Si-Si bond cleavage in SiF$_{3}$-SiH$_{2}$OH (a cluster model of silicon) by HF$_{2}$⁻ in aqueous solution, plus 3 explicit H2O, etchant conc. 1 M, proceeding associatively
functional: ωB97M-V/SMD//B3LYP-D4
remark: this method missed its lab check; the change with temperature is unreliable
overall free-energy barrier ΔG‡ (80 °C, largest climb from the reactants or any earlier minimum): 49.2 kJ mol⁻¹
log10 of the per-bond transition state theory rate in s⁻¹ at 80 °C in 1 M etchant: 5.6

water-induced Si–O bond rupture facilitated by aqueous NH$_{3}$ in the organosilicate low-k model compound Si(CH$_{3}$)$_{2}$(OH)-OSi(OH)$_{3}$, plus 3 explicit H2O, etchant conc. 1 M, proceeding associatively
functional: ωB97M-V/SMD//B3LYP-D4
remark: this method missed its lab check; the change with temperature is unreliable
overall free-energy barrier ΔG‡ (80 °C, largest climb from the reactants or any earlier minimum): 100.8 kJ mol⁻¹
log10 of the per-bond transition state theory rate in s⁻¹ at 80 °C in 1 M etchant: -2.0

Si–O bond scission in aqueous SiF$_{3}$-OSi(OH)F$_{2}$, a molecular model of SiO$_{2}$, by H2O with the aid of H$_{3}$PO$_{4}$, plus 3 explicit H2O, etchant conc. 1 M, proceeding associatively
functional: ωB97M-V/SMD//B3LYP-D4
remark: this method missed its lab check; the change with temperature is unreliable; a lower path may exist
overall free-energy barrier ΔG‡ (80 °C, largest climb from the reactants or any earlier minimum, even an off-pathway one): 51.2 kJ mol⁻¹
log10 of the per-bond transition state theory rate in s⁻¹ at 80 °C in 1 M etchant: 5.3
overall free-energy barrier ΔG‡ (160 °C, largest climb from the reactants or any earlier minimum, even an off-pathway one): 66.8 kJ mol⁻¹
log10 of the per-bond transition state theory rate in s⁻¹ at 160 °C in 1 M etchant: 4.9

breaking of the Ga–As bond in the GaAs model compound Ga(OH)$_{2}$(H$_{2}$O)-AsH$_{2}$ by ethanoic acid under aqueous conditions, 3 extra explicit H2O, [etchant] = 1 M, incoming ligand coordinates to the metal first
functional: ωB97M-V/SMD//B3LYP-D4
remark: this method missed its lab check; the change with temperature is unreliable; the metal has fewer neighbors than in many solids, so may react far more easily than its film; the metal may hold too few waters; ωB97M-V's barriers on metals are below measured ones
overall free-energy barrier ΔG‡ (80 °C, largest climb from the reactants or any earlier minimum): 78.2 kJ mol⁻¹
log10 of the per-bond transition state theory rate in s⁻¹ at 80 °C in 1 M etchant: 1.3

the aqueous cleavage of the Si-O bond of Si(OH)3-OSiH3 (a cluster model of SiO2) by acid hydrolysis with H3O⁺, 4 further explicit waters, etchant at 1 mol/L, associative path
functional: ωB97M-V/SMD//B3LYP-D4
remark: this method missed its lab check; the change with temperature is unreliable; probably too high, as the hydronium must stay beside the bond
overall free-energy barrier ΔG‡ (80 °C, largest climb from the reactants or any earlier minimum): 95.2 kJ mol⁻¹
log10 of the per-bond transition state theory rate in s⁻¹ at 80 °C in 1 M etchant: -1.2
overall free-energy barrier ΔG‡ (160 °C, largest climb from the reactants or any earlier minimum): 112.6 kJ mol⁻¹
log10 of the per-bond transition state theory rate in s⁻¹ at 160 °C in 1 M etchant: -0.6

hydrolytic cleavage of the germanium–oxygen bond of the GeO$_{2}$ model compound Ge(OGeH$_{3}$)$_{2}$(OH)-OGeH$_{3}$ by H$_{3}$O⁺ in aqueous acid, plus 3 explicit H2O, etchant conc. 1 M, proceeding associatively
functional: ωB97M-V/SMD//B3LYP-D4
remark: this method missed its lab check; the change with temperature is unreliable; probably too high, as the hydronium must stay beside the bond
overall free-energy barrier ΔG‡ (80 °C, largest climb from the reactants or any earlier minimum): 57.4 kJ mol⁻¹
log10 of the per-bond transition state theory rate in s⁻¹ at 80 °C in 1 M etchant: 4.4
overall free-energy barrier ΔG‡ (160 °C, largest climb from the reactants or any earlier minimum): 75.1 kJ mol⁻¹
log10 of the per-bond transition state theory rate in s⁻¹ at 160 °C in 1 M etchant: 3.9

the aqueous cleavage of the Si-O bond of Si(CH3)2(OH)-OSiH3 (a cluster model of a low-k organosilicate) by H2PO4⁻, 3 further explicit waters, etchant at 1 mol/L, associative path
functional: ωB97M-V/SMD//B3LYP-D4
remark: this method missed its lab check; the change with temperature is unreliable
overall free-energy barrier ΔG‡ (80 °C, largest climb from the reactants or any earlier minimum): 110.1 kJ mol⁻¹
log10 of the per-bond transition state theory rate in s⁻¹ at 80 °C in 1 M etchant: -3.4
overall free-energy barrier ΔG‡ (160 °C, largest climb from the reactants or any earlier minimum): 126.7 kJ mol⁻¹
log10 of the per-bond transition state theory rate in s⁻¹ at 160 °C in 1 M etchant: -2.3

Si(OH)$_{2}$F–OSi(OH)$_{3}$ + H2O (aqueous Si–O cleavage, SiO$_{2}$ cluster model), model with 6 extra explicit waters, reacting associatively in pure water
functional: ωB97M-V/SMD//B3LYP-D4
remark: this method missed its lab check; the change with temperature is unreliable
overall free-energy barrier ΔG‡ (80 °C, largest climb from the reactants or any earlier minimum): 54.5 kJ mol⁻¹
lg(k/s⁻¹) per bond from Eyring theory in pure H2O at 80 °C: 4.8
overall free-energy barrier ΔG‡ (160 °C, largest climb from the reactants or any earlier minimum): 73.6 kJ mol⁻¹
lg(k/s⁻¹) per bond from Eyring theory in pure H2O at 160 °C: 4.1

aqueous oxidation of the Si-Ge bond of SiH2-Ge on an edge of a ten-atom cage cut from silicon and capped with H, as on a (100) face, with Si elsewhere (a cluster model of SiGe) by HO2⁻, explicit solvation by 3 extra waters, 1 molar etchant, oxidation in more than one elementary step
functional: ωB97M-V/SMD//B3LYP-D4
remark: this method missed its lab check; the change with temperature is unreliable; ωB97M-V's barriers for Ge and SiGe are far above those from measured etch rates
overall free-energy barrier ΔG‡ (80 °C, largest climb from the reactants or any earlier minimum): 55.7 kJ mol⁻¹
log10 of the per-bond transition state theory rate in s⁻¹ at 80 °C in 1 M etchant: 4.6

Sn–O bond cleavage in Sn(OH)$_{3}$-OSn(OH)$_{3}$ (a cluster model of SnO$_{2}$) by HF$_{2}$⁻ in aqueous solution, no added explicit water, 1 mol L⁻¹ etchant, pathway initiated by coordination of the incoming group at the metal
functional: ωB97M-V/SMD//B3LYP-D4
remark: this method missed its lab check; the change with temperature is unreliable; the metal has fewer neighbors than in many solids, so may react far more easily than its film; the metal may hold too few waters; with so few waters the barrier may be far off; ωB97M-V's barriers on metals are below measured ones; forms with a further bridge, which can be much lower, were left out
overall free-energy barrier ΔG‡ (80 °C, largest climb from the reactants or any earlier minimum): 53.1 kJ mol⁻¹
log10 of the per-bond transition state theory rate in s⁻¹ at 80 °C in 1 M etchant: 5.0

aqueous-phase Hf–O bond scission via O-attack of NH$_{2}$OH on the HfO$_{2}$ model cluster Hf(OH)$_{3}$-OHf(OH)$_{3}$, 3 extra explicit H2O, [etchant] = 1 M, incoming ligand coordinates to the metal first
functional: ωB97M-V/SMD//B3LYP-D4
remark: this method missed its lab check; the change with temperature is unreliable; the metal has fewer neighbors than in many solids, so may react far more easily than its film; the metal may hold too few waters; ωB97M-V's barriers on metals are below measured ones; forms with a further bridge, which can be much lower, were left out
overall free-energy barrier ΔG‡ (80 °C, largest climb from the reactants or any earlier minimum): 56.6 kJ mol⁻¹
log10 of the per-bond transition state theory rate in s⁻¹ at 80 °C in 1 M etchant: 4.5

hydrolytic cleavage of the germanium–oxygen bond of the GeO$_{2}$ model compound Ge(OH)$_{3}$-OGe(OH)$_{3}$ by H$_{3}$O⁺ in aqueous acid, plus 4 explicit H2O, etchant conc. 1 M, proceeding associatively
functional: ωB97M-V/SMD//B3LYP-D4
remark: this method missed its lab check; the change with temperature is unreliable; probably too high, as the hydronium must stay beside the bond
overall free-energy barrier ΔG‡ (80 °C, largest climb from the reactants or any earlier minimum): 57.4 kJ mol⁻¹
log10 of the per-bond transition state theory rate in s⁻¹ at 80 °C in 1 M etchant: 4.4
overall free-energy barrier ΔG‡ (160 °C, largest climb from the reactants or any earlier minimum): 76.9 kJ mol⁻¹
log10 of the per-bond transition state theory rate in s⁻¹ at 160 °C in 1 M etchant: 3.7

cleavage of the lateral-edge Si-O bond of SiF-O at a corner of the Si$_{6}$O$_{9}$ prism cluster for SiO$_{2}$, other corners H-terminated, by HF in aqueous solution, plus 3 explicit H2O, etchant conc. 1 M, proceeding associatively
functional: ωB97M-V/SMD//B3LYP-D4
remark: this method missed its lab check; the change with temperature is unreliable
overall free-energy barrier ΔG‡ (80 °C, largest climb from the reactants or any earlier minimum): 59.9 kJ mol⁻¹
log10 of the per-bond transition state theory rate in s⁻¹ at 80 °C in 1 M etchant: 4.0

reaction SiH(SiH$_{3}$)$_{2}$-SiH$_{3}$ + H2O (Si-Si cleavage, aqueous, Si cluster model), +4 explicit H2O, pure H2O, direct, no adduct
functional: ωB97M-V/SMD//B3LYP-D4
remark: this method missed its lab check; the change with temperature is unreliable
overall free-energy barrier ΔG‡ (80 °C, largest climb from the reactants or any earlier minimum): 156.7 kJ mol⁻¹
lg(k/s⁻¹) per bond from Eyring theory in pure H2O at 80 °C: -10.3
overall free-energy barrier ΔG‡ (160 °C, largest climb from the reactants or any earlier minimum): 170.9 kJ mol⁻¹
lg(k/s⁻¹) per bond from Eyring theory in pure H2O at 160 °C: -7.7

aqueous reaction SiF$_{3}$-CH$_{3}$ + H2O (Si–C cleavage, low-k organosilicate cluster model), model with 6 extra explicit waters, reacting associatively in pure water
functional: ωB97M-V/SMD//B3LYP-D4
remark: this method missed its lab check; the change with temperature is unreliable
overall free-energy barrier ΔG‡ (80 °C, largest climb from the reactants or any earlier minimum): 155.8 kJ mol⁻¹
lg(k/s⁻¹) per bond from Eyring theory in pure H2O at 80 °C: -10.2
overall free-energy barrier ΔG‡ (160 °C, largest climb from the reactants or any earlier minimum): 171.2 kJ mol⁻¹
lg(k/s⁻¹) per bond from Eyring theory in pure H2O at 160 °C: -7.7

the aqueous cleavage of the Si-N bond of Si(OSiH3)2(NH2)-NHSiH3 (a cluster model of silicon oxynitride) by F⁻ with NH4⁺, 3 further explicit waters, etchant at 1 mol/L, its parts already together, associative path
functional: ωB97M-V/SMD//B3LYP-D4
remark: this method missed its lab check; the change with temperature is unreliable; ωB97M-V's Si-N barriers are far below those from measured etch rates
overall free-energy barrier ΔG‡ (80 °C, largest climb from the reactants or any earlier minimum): 49.6 kJ mol⁻¹
log10 of the Eyring rate constant per bond (s⁻¹) at 80 °C and 1 M preassociated etchant: 5.5

breaking of the Si-Ge bond in a cluster model of SiGe, SiH$_{2}$(GeH$_{3}$)-GeH$_{3}$, on reaction with HF in the aqueous phase, 1 extra explicit H2O, 1 M etchant, associative mechanism
functional: ωB97M-V/SMD//B3LYP-D4
remark: this method missed its lab check; the change with temperature is unreliable; ωB97M-V's barriers for Ge and SiGe are far above those from measured etch rates
overall free-energy barrier ΔG‡ (80 °C, largest climb from the reactants or any earlier minimum): 141.1 kJ mol⁻¹
log10 of the per-bond transition state theory rate in s⁻¹ at 80 °C in 1 M etchant: -8.0

H$_{3}$PO$_{4}$-mediated Si–N bond cleavage in the Si(OH)$_{3}$-NHSi(NH$_{2}$)$_{3}$ cluster model of SiN_x in water, plus 3 explicit H2O, etchant conc. 1 M, proceeding associatively
functional: ωB97M-V/SMD//B3LYP-D4
remark: this method missed its lab check; the change with temperature is unreliable; ωB97M-V's Si-N barriers are far below those from measured etch rates
overall free-energy barrier ΔG‡ (80 °C, largest climb from the reactants or any earlier minimum): 51.0 kJ mol⁻¹
log10 of the per-bond transition state theory rate in s⁻¹ at 80 °C in 1 M etchant: 5.3
overall free-energy barrier ΔG‡ (160 °C, largest climb from the reactants or any earlier minimum): 62.1 kJ mol⁻¹
log10 of the per-bond transition state theory rate in s⁻¹ at 160 °C in 1 M etchant: 5.5

the aqueous cleavage of the Al-O bond of AlCl2(H2O)-OAl(OH)2(H2O) (a cluster model of Al2O3) by HF2⁻, 3 further explicit waters, etchant at 1 mol/L, a path on which the metal first binds the new group
functional: ωB97M-V/SMD//B3LYP-D4
remark: this method missed its lab check; the change with temperature is unreliable; the metal has fewer neighbors than in many solids, so may react far more easily than its film; the metal may hold too few waters; ωB97M-V's barriers on metals are below measured ones; forms with a further bridge, which can be much lower, were left out
overall free-energy barrier ΔG‡ (80 °C, largest climb from the reactants or any earlier minimum): 36.3 kJ mol⁻¹
log10 of the per-bond transition state theory rate in s⁻¹ at 80 °C in 1 M etchant: 7.5

the aqueous cleavage of the Si-O bond of Si(NH2)(OH)2-OSiH3 (a cluster model of silicon oxynitride) by HF with H3PO4, 3 further explicit waters, etchant at 1 mol/L, its parts already together, associative path
functional: ωB97M-V/SMD//B3LYP-D4
remark: this method missed its lab check; the change with temperature is unreliable; probably overstates the barrier, as another protonated group would leave first
overall free-energy barrier ΔG‡ (80 °C, largest climb from the reactants or any earlier minimum, even an off-pathway one): 59.3 kJ mol⁻¹
log10 of the Eyring rate constant per bond (s⁻¹) at 80 °C and 1 M preassociated etchant: 4.1
overall free-energy barrier ΔG‡ (160 °C, largest climb from the reactants or any earlier minimum, even an off-pathway one): 59.5 kJ mol⁻¹
log10 of the Eyring rate constant per bond (s⁻¹) at 160 °C and 1 M preassociated etchant: 5.8

solution-phase Si-Si bond oxidation of SiH$_{2}$(SiH$_{3}$)-SiH$_{3}$ (Si cluster model, oxidizer: H$_{2}$O$_{2}$, solvent: water), 1 extra explicit H2O, etchant concentration 1 mol/L, multi-step oxidative route
functional: ωB97M-V/SMD//B3LYP-D4
remark: this method missed its lab check; the change with temperature is unreliable
overall free-energy barrier ΔG‡ (80 °C, largest climb from the reactants or any earlier minimum): 146.8 kJ mol⁻¹
log10 of the per-bond transition state theory rate in s⁻¹ at 80 °C in 1 M etchant: -8.8